Computed values

| Compound | Space group | Case | Functional | Remark | Total magnetization of the cell [Bohr magnetons] | Highest spin moment of any atom [Bohr magnetons] |
|---|---|---|---|---|---|---|
| KNaSn<sub>2</sub>Cl<sub>6</sub> | R3 | neutral Na-on-Sn antisite defect (3-fold site), 30-atom cell | HSEsol | doubtful | 0.500 | 0.164 |